DFT results

With r2SCAN+rVV10, we obtain for zircon-type YVO4 (310) a surface energy of 0.97 J/m². With DFT (r2SCAN), we obtain for CaMg8 (space group I4/mmm, No. 139) a volume of 24.4 Å³ per atom. With G0W0 from r2SCAN, we obtain for CaOs2Al10 (space group Cmcm, No. 63) a lifetime of electrons at 2 eV by G0W0 of 12.5 fs, an inelastic mean free path of electrons at 2 eV by G0W0 of 4.2 nm, an inelastic mean free path of electrons at 5 eV by G0W0 of 1.0 nm, a lifetime of holes at 2 eV by G0W0 of 7.4 fs and an inelastic mean free path of holes at 2 eV by G0W0 of 2.02 nm. Calculations on Gd4SiS3 (space group I4/mmm, No. 139) with r2SCAN, with independent particles yield a film's extinction coefficient k at 193 nm of 1.62 and a film's refractive index n at 193 nm of 2.08. Calculations on Zn2ZrO4 (space group C2/m, No. 12) with DFT (r2SCAN) yield a lattice thermal conductivity in its best direction at 300 K by the Boltzmann equation in r2SCAN of 13.58 W/(m K). With hybrid DFT (HSE06), we obtain for NdGa3(BO3)4 (space group R32) an energy of formation of -2.47 eV per atom. With r2SCAN+rVV10, we obtain for SmInS3 (space group Pmc21) (remark: 4f moments left out) a net moment of 0.00 μB per atom. With Boltzmann equation in r2SCAN+rVV10, we obtain for Cu2MgSiSe4 (space group Pmn21) a share of the lattice thermal conductivity that is tunnelling between modes at 300 K by the Boltzmann equation in r2SCAN of 3.67 %, a ratio of the best direction's lattice thermal conductivity to the worst's at 300 K by the Boltzmann equation in r2SCAN of 1.25, a lattice thermal conductivity in its worst direction at 300 K by the Boltzmann equation in r2SCAN of 2.99 W/(m K), a mean width of the phonons, as a share of their frequency, at 300 K by the Boltzmann equation in r2SCAN of 2.13 % and a mean lattice thermal conductivity at 300 K by the Boltzmann equation in r2SCAN of 3.47 W/(m K).